Calculated properties

## calcium vanadium boride CaVB4 in P6/mmm, Ti substituting for vanadium, 1/4 substitution
DFT (PBEsol) results
density of states within about 0.4 eV of the Fermi level: 0.328 states/eV per atom

## intermetallic HfRhAl(010) surface in Pnma, 8.5 Å slab
HSE06 hybrid DFT results
density of states within about 0.2 eV of the Fermi level: 0.421 states/eV per atom

## zinc bismuth fluoride ZnBi2F12 in P-1
rVV10 results
calculated smallest direct gap: 1.856 eV

## platinum bismuth sulfide PtBiS in P213
HSEsol+SOC results
density of states within about 0.4 eV of the Fermi level: 0.376 states/eV per atom